Calculated properties

- Rb<sub>3</sub>Au<sub>3</sub>Sb<sub>2</sub> (R-3m, #166): Boltzmann equation in r2SCAN mean fractional phonon linewidth ⟨Γ/ω⟩ at room temperature from r²SCAN 31.3 %